Simulation summary

otherwise H-terminated Si(110), reaction SiH3Cl(g) → SiH2Cl* + H* (dissociative adsorption) at two bonded surface atoms (bare Si and bare Si), 1.25 nm² simulation cell / RPBE//r2SCAN+rVV10 (remark: not checked against measurements) / adsorption energy of the reactant before it reacts (negative values mean binding): 0.12 eV / energy of reaction, from isolated reactants to product: -1.63 eV
SiO2(101) surface (α-cristobalite) bearing 4.9 OH/nm² as single silanols, reaction O-SiMe3* + H2O2 → O-SiMe2(OMe)* + H2O (oxidant's insertion; following O-H* + SiMe3(NMe2) → O-SiMe3* + HNMe2; the grafted Si is bonded to one O of the surface), 1.63 nm² simulation cell / ωB97M-V//r2SCAN+rVV10 (remark: not checked against measurements) / adsorption energy of the reactant before it reacts (negative values mean binding): -0.67 eV / energy of reaction between isolated reactants and isolated products: -3.65 eV / E_rxn at the most stable site found (separated products vs. separated reactants): -3.85 eV / pre-desorption reaction energy, from separated reactants to adsorbed products: -4.31 eV / desorption energy of the volatile product: 0.66 eV